Computed values

formula	space group	case	functional	remark	result
θ-Al₂O₃	-	Ga_{Al} center, in its lowest form at each charge	r²SCAN	not checked against measurements	relaxation volume (charge 0) 2.3 Å³; slope of the formation energy with tensile biaxial strain in the (001) plane (charge 0) -40 meV/%; slope of the formation energy with tensile strain under uniaxial stress along [100] (charge 0) -11 meV/%
ZnSe	F4̄3m, cubic	intrinsic stacking fault on (111), in a short supercell	r²SCAN	-	expansion normal to the fault 0.021 Å